crystal, space group, functional, result
MgAg₄O₆, R3̄m, r²SCAN, shear modulus G 16.4 GPa; Young's modulus 45.4 GPa; lateral contraction ratio ν 0.38; ρ 5.22 g/cm3; K 62.4 GPa; universal anisotropy factor A_U 5.9
CrNpMoO6, P-31c, r²SCAN+U, electron effective mass in the ab plane 8.2 m_e; conduction-band effective mass along c 8.5 m_e
La2TaMoN5, P21, HSE, calculated direct band gap 0.45 eV; calculated electronic band gap E_g with SOC included 0.21 eV; calculated lowest direct energy gap with spin–orbit effects 0.46 eV
cubic double perovskite WMnSr₂O₆, Fm3̄m, r²SCAN+U, principal component of the electric field gradient at the strontium site 0.00 ×10²¹ V/m²; principal component of the electric field gradient at the manganese site -0.014 ×10²¹ V/m²; EFG asymmetry (Mn) 0.00; size of the Mn NMR quadrupolar coupling C_Q 0.110 MHz; highest zero-field quadrupole resonance frequency of the Mn nuclei 0.033 MHz; principal component of the electric field gradient at the tungsten site -0.045 ×10²¹ V/m²